Calculated properties

pair of neutral N and In atoms in vacuum, lowest-energy electronic solution found, vs. two non-interacting atoms; scalar-relativistic r2SCAN (remark: not checked against measurements); interaction energy (1 Å apart): 52.29 eV; interaction energy (1.1 Å apart): 32.41 eV; interaction energy (1.2 Å apart): 19.67 eV; interaction energy (1.3 Å apart): 11.49 eV; interaction energy (1.4 Å apart): 6.290 eV; interaction energy (1.5 Å apart): 3.088 eV